Calculations on solid Nb(hmds)(CH2tBu)2(C3H9NSi) (CH2tBu has SMILES CC(C)(C)[CH2-], C3H9NSi has SMILES C[Si](C)(C)[N-2]) (hypothetical molecular crystal, P-1, primitive cell containing 4 f.u., structure prototype: the Ta analog) with r²SCAN+rVV10//rev-vdW-DF2 (remark: the same calculation in rev-vdW-DF2 missed its lab check on differences between like compounds) yield a static-lattice sublimation energy of 131.7 kJ/mol and a sublimation enthalpy at 298 K from the static energy with a −2RT correction of 126.7 kJ/mol. With RPBE//rev-vdW-DF2, we obtain for the reaction H2O* → OH* + H* on Ir(111) precovered with 1.9 (MeCp) per nm² (1.61 nm² cell) (remark: any barrier to entering the layer is left out) an ETS − E(gas-phase reactant) of 0.87 eV. Calculations on a surface Cu atom (bonded to 11 Cu, and to Al of the adsorbate; 1.1 Å below the adsorbate-free surface's top heavy atom) beside the adsorbed product of the step AlMe3 → AlMe2* + Me* on bare Cu(110) (coverage 0.93 per nm²) with r²SCAN ΔSCF on r²SCAN+rVV10 geometries (remark: its lab check passed, but had no case like this; the product may have lower forms) yield a Cu 2p3/2 core-level binding energy relative to EF (calibrated against one experimental peak) of 932.95 eV, a Cu 2p3/2 relative binding energy (substrate line set to zero) of 0.15 eV, an initial-state component of the Cu 2p3/2 binding energy shift with respect to the substrate line of 0.25 eV and a relaxation contribution to the Cu 2p3/2 chemical shift with respect to the substrate peak of -0.10 eV. Calculations on the Y_{Zr}–V_{O} center in ZrHfO₄ (Pc) (ordered phase of the alloy, minimum-energy defect configuration at each q) with r2SCAN meta-GGA (remark: not checked against measurements) yield an Ω_rel at q = 0 of 3.7 Å3. Calculations on the reaction Se-Se + H2O → Se-OH + H-Se of one molecule with one Se-Se bond in amorphous As2Se3 (at one 2.36 Å bond picked as typical, with the attacked Se bonded to 1 Se and 1 As, and the leaving Se to 1 Se and 1 As at an angle of 108° to the bond) with PBE0-D3(BJ) on r²SCAN+rVV10 geometries (remark: the same calculation in r2SCAN+rVV10 missed its lab check on reaction energies; a learned potential made the glass) yield a ΔE_rxn (vs. free molecule + empty glass, negative = favourable) of 1.23 eV. With r²SCAN+rVV10, we obtain for a single Pd atom adsorbed on 4H-SiC(0001) whose top-layer Si atoms each carry one H a shortest distance to an H atom at the most stable adsorption site of 1.74 Å, an adsorption height at the most stable site, measured from the clean surface's topmost atom of 0.42 Å, a net atomic charge from Bader analysis at the most stable site of -0.14 e and an absolute value of the Hirshfeld-projected spin moment on the adatom, most stable site of 0.00 μB. Calculations on an O monovacancy close to the am-SiO₂/beta-Ga₂O₃(-201) heterointerface (3.1 Å into the amorphous SiO2 from interface 2, at a site bonded to 2 Si, Fermi level at the VBM of β-Ga2O3, against O2 molecules) with r2SCAN meta-GGA (remark: one site in one model; includes a wider rearrangement of the stack; its rebonding leaves an atom further out short of a bond; not converged with the cell's size; not checked against measurements) yield a defect formation energy E_f for q = +2 of 0.98 eV. With RPBE at r²SCAN's lattice, we obtain for the F_{O}–Si_{Hf} center in polar orthorhombic HfO₂ (Pca2₁) (q = +1, 3-coordinate O site, point group C1) a mean Si–O distance (defect Si to 3 O neighbours) of 1.638 Å and a shortest F–Hf bond length at the defect of 2.081 Å. Calculations on the band of the symmetric C-H stretch of CH3 bonded to Al (one mode per cell) at the reacting site after the step AlMe2* → AlMe* + Me* (earlier: AlMe3 monomer dissociates at its bond to Me) on pristine amorphous InGaZnO₄ (lateral cell size 1.2 nm²) with rev-vdW-DF2 (remark: one small patch, and a learned potential made the glass; the product may have lower forms) yield an average bond length for the stretching mode of 1.103 Å. With HSE06 hybrid DFT, we obtain for the Ge_{La}–Oᵢ center in hexagonal La₂O₃ (P-3m1) (ground-state configuration in each charge state) (remark: the pair may not be bound; not checked against measurements) a lowest diagonal component of the elastic dipole tensor in its principal axes, for charge state +1 and a Fermi level at the valence band edge (positive if it swells the crystal) of -10.4 eV, an intermediate principal value of the force dipole tensor (elastic dipole, positive for dilation of the crystal) in the +1 charge state, EF at the valence band top of -4.2 eV and a maximum eigenvalue of the elastic dipole tensor Pij for q = +1 and EF = E_VBM (positive = expansive) of 6.2 eV. With HSE06 hybrid DFT, we obtain for the V_{Zn} defect in zinc-blende ZnSe (ground-state configuration in each charge state) (remark: not checked against measurements) a formation enthalpy change ΔHf of the defect (q = -2, EF = E_VBM) at -1.5% hydrostatic volumetric strain of -77 meV, a formation enthalpy change ΔHf of the defect (q = -2, EF = E_VBM) at +1.5% hydrostatic volumetric strain of 59 meV, a strain-induced change in formation energy of the defect in charge state -2 with the Fermi level at the valence band maximum, most favourable orientation, (001) biaxial strain of -2% of -218 meV, a strain-induced change in formation energy of the defect in charge state -2 with the Fermi level at the valence band maximum, most favourable orientation, (001) biaxial strain of +2% of -141 meV, a ΔE_form (-1% strain, uniaxial stress ∥ [110], q = -2, EF at VBM, most stable orientation) of -112 meV and a ΔE_form (+1% strain, uniaxial stress ∥ [110], q = -2, EF at VBM, most stable orientation) of -34 meV. Calculations on the N_{C}–Hᵢ center in diamond (C) (net magnetization 1 μB (q = +1), 0 μB (q = 0)) with DD-r²SCAN (remark: such values missed their lab check) yield a Franck–Condon energy EFC in final charge state +1, from the ground-state geometry of initial charge state 0 of 0.50 eV, a Huang–Rhys factor on the q = +1 potential energy surface, starting from the q = 0 structure of 3.8, an effective harmonic phonon energy of the q = +1 potential energy curve in the +1/0 configuration coordinate diagram of 131 meV, a Franck–Condon energy EFC in final charge state 0, from the ground-state geometry of initial charge state +1 of 0.74 eV, a Huang–Rhys factor on the q = 0 potential energy surface, starting from the q = +1 structure of 5.2 and an effective harmonic phonon energy of the q = 0 potential energy curve in the +1/0 configuration coordinate diagram of 142 meV. Calculations on an As dangling bond (backed by two Ga and one In) with O in place of the As near the interface of Al2O3 on In0.5Ga0.5As(110) (d = 0.6 Å into In₀.₅Ga₀.₅As, measured from interface 1 (Al₂O₃ on the upper (110) face of In₀.₅Ga₀.₅As)) with HISS (remark: one site in one model; one charge is only metastable; the same calculation in HSE06 missed its lab check) yield a +1/0 CTL relative to the In₀.₅Ga₀.₅As VBM of -0.56 eV. With rev-vdW-DF2, we obtain for the reaction ScI3* → ScI2* + I* on Al/Sc-terminated Al3Sc(111) precovered with 8.6 CH3 per nm² (1.16 nm² cell) a TS Sc···I distance (bond cleavage) of 4.36 Å, a magnitude of the imaginary frequency at the transition state in the rigid-slab approximation of 12 1/cm, a net atomic Bader charges summed over the adsorbate in the transition state of -0.03 e and a ZPE correction to Ea,fwd of -0.01 eV. With harmonic transition-state theory on rev-vdW-DF2, we obtain for the MoO₂(acac)2* → MoO(acac)2* + O* step on the (110) facet of Mo with a preadsorbed B layer of 24.0 per nm² (1.75 nm² cell, acac: acetylacetonate) (remark: this method missed its lab check on clean surfaces' barriers; a ligand has nearly left the adsorbed molecule; the barrier may be too high, as the path starts above the reactants' lowest state; the search may have missed a lower arrangement of the layer; may be too fast, as any rise to the separated fragments isn't counted) a log10(k1/s⁻¹), forward step, T = 200 °C of -2.4, a log10(k1/s⁻¹), forward step, T = 300 °C of 0.2 and a log10(k1/s⁻¹), forward step, T = 400 °C of 2.1. Calculations on the aqueous conversion of [Zr(C3H6NO3)(OH)3(H2O)2] (capped octahedral, singlet, ligand bound by 1 amine N and 1 carboxyl O, protonated at alcohol O) to [Zr(C3H6NO3)(OH)3(H2O)2] (octahedral, singlet, ligand bound by 1 carboxyl O, protonated at alcohol O) (ligand, in any protonation state: L-serinate) with ωB97M-V/SMD//B3LYP-D4 with 12 explicit outer waters and a learned potential's vibrations (remark: not checked against measurements; unsure by about 10 kJ/mol) yield a standard Gibbs energy change (ΔG°, 25 °C) of 13.0 kJ/mol. With harmonic transition-state theory on rev-vdW-DF2, we obtain for the reaction Ru(acac)2(CO)2* → Ru(CH3C(O)CC(CH3)O)(acac)(CO)2* + H* on Ru/Si-terminated CsCl-type RuSi(110) (acac: acetylacetonate) (remark: this method missed its lab check on barriers) a log10(k1/s⁻¹), forward step, T = 400 °C of 6.3. Calculations on monoclinic (P21/c) Hf0.75Zr0.25O2 with Sr on 3.12% of the cation sites and compensating vacancies on 1.56% of the O sites (stress-free, one quasi-random Hf23Zr8SrO63 cell) with r2SCAN meta-GGA (remark: not checked against measurements) yield an E − E_Pca2_1 of -44.7 meV per formula unit. Calculations on an O atom (bonded to 2 Zr at 2.06 to 2.49 Å and 2 Hf at 2.16 to 2.23 Å; 2.3 Å from the defect's centre; 4.3 Å into the orthorhombic Hf0.5Zr0.5O2 from the electrode's outer plane that the polarization points towards) at an O vacancy (2.1 Å into the orthorhombic Hf0.5Zr0.5O2 from the electrode's outer plane that the polarization points towards) in a stack of metal–insulator–metal stack of o-Hf₀.₅Zr₀.₅O₂ and two W(001) contacts, enriched in oxygen by 6.0 atoms per nm² with r²SCAN ΔSCF (remark: atoms' shifts narrowly missed their lab check; one small model of the interface; the stack has a lower, rebuilt form; the oxide's binding energies are probably too high) yield an O 1s BE (vs. EF, calibrated to one measured line) of 531.27 eV. Calculations on InAs (space group F-43m) doped with 2.8×10²⁰ cm⁻³ B occupying 1.56% of the In sublattice (neutral dopant repeated periodically, cell clamped at the dopant-free r2SCAN+rVV10 lattice, SO coupling ignored) with r2SCAN meta-GGA (remark: not checked against measurements) yield a host-band free-carrier count per dopant of 0.00. Calculations on an O atom (of a hydroxyl; neighbours Ga at 1.85 Å (which has 4 O), In at 2.12 Å (6 O); H at 1.019 Å; 1.02 Å from the defect) at interstitial H (charge +1; as a hydroxyl; nearest metals Ga at 2.4 Å, Ga at 2.5 Å, In at 2.5 Å, Ga at 2.7 Å and Ga at 3.3 Å) in amorphous In-Ga mixed oxide with a molar In-to-Ga ratio of 1:5 with r²SCAN with half a core hole (remark: such values missed their lab check; a learned potential made the glass) yield a defect-induced shift of the same atom's O K-edge onset of 1.40 eV and an E_centroid(with defect) − E_centroid(without defect) for the same atom's O K-edge absorption of 1.65 eV. With DFT (PBEsol), we obtain for the band of the bend of CH bonded to two C and Hf (mixed with the C-C stretch of CH bonded to two C and Hf; the 3rd highest in wavenumber of 6 such; 2 modes per cell) at the reacting site before the step O-Hf(C5H5)(NMe2)(OH)* + H2O → O-Hf(C5H5)(OH)2* + HNMe2 (earlier: HfCp(NMe2)3 binds at O-H and loses NMe2 as HNMe2, then H2O replaces the grafted group's NMe2 with OH, releasing HNMe2) on hydroxylated (101) face of α-cristobalite SiO₂ with 4.9 OH nm⁻² present as single silanols (lateral cell size 1.6 nm²) (remark: not checked against measurements) an IR band intensity per simulation cell (electric field along the surface normal) of 0.8 km/mol. Calculations on a Zn atom (bonded to 4 O at 1.93 to 2.03 Å) in a-InGaZnO (In:Ga:Zn = 1:3:2) (pristine structure from quench run 8) with r²SCAN with semicore states (remark: such values missed their lab check; a learned potential made the glass) yield a QCC C_Q for Zn-67 of 14.7 MHz. Calculations on the reaction Zr* + F* + iPrOH(g) → Zr(OiPr)* + HF(g) at a top Zr atom (originally bonded to 6 F) on (100)-oriented β-ZrF₄ surface (lateral cell area of 1.54 nm²) with RPBE//r²SCAN+rVV10 (remark: not checked against measurements) yield a reaction energy ΔE for taking up the ligand of 0.15 eV. Calculations on the band of the C-H stretch of CH2 bonded to C and N (mixed with the symmetric C-H stretch of CH3 bonded to N; the lower in wavenumber of 2 such; 2 modes per cell) at the reacting site before the step N-Hf(NH2)(NEtMe)2* + NH3 → N-Hf(NH2)2(NEtMe)* + HNEtMe (earlier: Hf(NEtMe)4 binds at N-H and loses NEtMe as HNEtMe, then NH3 replaces the grafted group's NEtMe with NH2, releasing HNEtMe) on β-Si₃N₄(0001) surface terminated with 6.0 NH₂ and 6.0 NH per nm² (lateral cell size 1.5 nm²) with r²SCAN+rVV10 (remark: such values missed their lab check in r2SCAN+rVV10) yield an intensity-weighted average harmonic wavenumber of 2907 1/cm and an anharmonic wavenumber ν̃_anh (Morse approximation) of 2769 1/cm. Calculations on the abstraction reaction SiCl(CH₃)₃ + OH → SiCl(CH₂)(CH₃)₂ + H₂O in the gas phase with PBE0-D3(BJ)//ωB97X-D3(BJ) yield an enthalpy change of the reaction at 298 K of -64.7 kJ/mol. With r²SCAN molecular dynamics, we obtain for the recoil ejection of F from the surface of H-terminated Si(110) (initially one H per surface Si) with 9.6 H atoms per nm² replaced by F (outward normal impulse on the fluorine atom, bound to 1 surface silicon atom and recessed 0.05 Å from the highest atom, 1.25 nm² simulation cell at 0 K) (remark: this method missed its lab check on differences between elements' cohesive energies; from the kinematics of one elastic head-on hit from behind, so not a sputtering threshold) a lowest helium-ion bombardment energy capable of producing the threshold recoil of 12.3 eV, a lowest neon-ion bombardment energy capable of producing the threshold recoil of 7.06 eV, a lowest argon-ion bombardment energy capable of producing the threshold recoil of 8.07 eV, a lowest krypton-ion bombardment energy capable of producing the threshold recoil of 11.7 eV, a lowest xenon-ion bombardment energy capable of producing the threshold recoil of 16.0 eV and a minimum incident electron energy to transfer the threshold recoil energy of 57.8 keV. With RPBE on rescaled r²SCAN geometries, we obtain for the Heᵢ defect in Al₃Ti (I4/mmm) (p(He) = 1 bar, compound formation neglected) (remark: not checked against measurements) a log10 of the helium solubility (atoms per host atom) at 100 °C of -54.4, a log10 of the helium solubility (atoms per host atom) at 400 °C of -33.1 and a log10 of the helium solubility (atoms per host atom) at 800 °C of -23.2. With PBEsol ΔSCF on r²SCAN geometries, we obtain for a Ta atom (bonded to 5 N at 2.18 to 2.34 Å; 1.9 Å from the defect's centre; 4.4 Å into the electrode from the electrode's other outer plane) at an N vacancy (4.4 Å into the electrode from the electrode's outer plane) in a stack of amorphous SiO₂ capacitor with TaN(001) electrodes and 4.0 excess O atoms per nm² (remark: atoms' shifts narrowly missed their lab check; one small model of the interface) a Ta 4f core-level shift relative to the free TaF₅ molecule (solid BE from EF, molecular BE from E_vac) of -11.76 eV, a Ta 4f XPS chemical shift from the mean line of the electrode interior in the defect-free stack of -0.40 eV, a Ta 4f core-level shift in the initial-state approximation, relative to the average for atoms inside the electrode in the absence of the defect of -0.47 eV and a final-state contribution to the Ta 4f core-level shift relative to the mean line inside the electrode without the defect of 0.07 eV. Calculations on Ge at one outermost-plane Si site of the Si-terminated C49-TiSi₂(021) slab (a shortest, c intermediate, b longest axis) with r²SCAN+rVV10 on rescaled rev-vdW-DF2 geometries (remark: the same calculation in rev-vdW-DF2 missed its lab check on pure metals; the real surface would probably be partly covered by its own adatoms) yield an E_sub (Ge replacing Si, solid Ge and Si as references) of -0.26 eV and a segregation energy E_seg with respect to the same type of site at a depth of 5.4 Å (negative if this site is favoured) of -0.52 eV. Calculations on an ordinary Si-Si bond with one extra N, near the interface of Si₄O₅N₂ with Si(001) (0.1 Å into the a-Si₄O₅N₂ from interface 2) with HISS (remark: one site in one model; the defect moves or rebonds away from this site; the same calculation in HSE06 missed its lab check) yield a +1/0 trap level above the silicon valence band edge of 0.47 eV and a 0/-1 trap level above the silicon valence band edge of 0.87 eV. With RPBE//r²SCAN+rVV10, we obtain for a neutral Al atom on Ge's site in Ge(001)-(2×1):H (1.28 nm² slab cell) (remark: r2SCAN+rVV10 missed its lab check) a segregation energy to the 6th atomic layer from the 9th (negative = energetically favored) of 0.01 eV and a segregation energy from the 9th atomic layer to the surface layer, with the displaced H of that site given off as ½ H₂, negative if favorable of 0.42 eV.